First-principles data

Crystal & Space group & Functional & ΔHf [eV atom⁻¹] & observed \\
\hline
CaAl2Si2-type BaMg2As2 & P-3m1 & LDA & -0.97 & - \\
TaWSi & P3m1 & r²SCAN & 0.25 & - \\
lead monosulfide & P6₃/mmc, No. 194 & PBEsol & -0.50 & PbS (Fm-3m): formation enthalpy = -100.4 kJ/mol (298 K) \\
Ca₃TlCd₂ & P3̄m1, No. 164 & PBEsol & -0.42 & - \\